NiCa4O6 in #167 was studied in GGA-PBEsol (remark: without LO-TO splitting), where its highest-frequency Γ mode without LO–TO splitting equals 563 cm⁻¹. GaInPu2 in #123 was studied in r²SCAN (remark: doubtful: it relaxed to a cell whose proportions differ from the given one's by over 8%), where its magnetic moment per atom equals 0.00 μB/atom. Within HSE, IrZnBr6 in #147 (remark: doubtful: it includes the strain energy of another functional's geometry) is found to have a formation enthalpy of -0.51 eV per atom. Within optB88-vdW, PtRu in #221 is found to have a volume per atom of 15.2 Å³/atom. Within GGA-PBEsol, Bi4AuPd5 in #71 (under +0.75% shear between [010] and [001]) is found to have a calculated band gap of 0.00 eV. MoV2Se4Te2 in #187 was studied in rev-vdW-DF2, where its lattice constant a equals 3.390 Å, its unit-cell parameter c equals 20.17 Å, its crystal density equals 6.362 g/cm^3 and its average nearest-neighbor distance equals 2.579 Å. Within r²SCAN, Zn3Au5PdMg3 in #44 ([100] axis strained uniaxially by +1%) is found to have a density of electronic states g(E) within roughly 0.4 eV on either side of the Fermi level of 0.249 states/eV per atom, a ΔE vs. the undeformed cell of 0.496 meV/atom and a σ (uniaxial, tension positive) of 0.600 GPa. Sc2GeO5 in #15 ([010] axis strained uniaxially by -2%) was studied in HSE, where its calculated band gap equals 6.25 eV. Within r²SCAN, MoCaN2 in #59 is found to have a density of electronic states g(E) within roughly 0.2 eV on either side of the Fermi level of 0.275 states/eV per atom, a VRH shear modulus G of 88.84 GPa, a VRH Young's modulus of 224.0 GPa, a Poisson's ratio (Hill) of 0.261, a longitudinal acoustic velocity (polycrystalline average) of 7.176 km s⁻¹ and a polycrystalline shear wave velocity of 4.083 km s⁻¹. Sn3Ta2S6Se4 in #156 (under an applied pressure of 0.5 GPa) was studied in r2SCAN+rVV10, where its lattice constant a equals 3.601 Å, its unit-cell parameter c equals 29.98 Å, its crystal density equals 6.047 g/cm^3, its average nearest-neighbor distance equals 2.564 Å, its shortest Sn–neighbor distance in the first coordination shell equals 2.554 Å and its d_max from Sn to its first coordination shell equals 2.652 Å. W3MoS7Te in #156 was studied in r2SCAN+D3(BJ), where its second-order elastic constant C33 equals 54.68 GPa, its second-order elastic constant C44 equals 17.13 GPa and its Poisson's ratio (Hill) equals 0.210. Ga5NiTaTi in #123 was studied in AM05+SOC, where its magnetic moment per atom equals 0.08 μB/atom.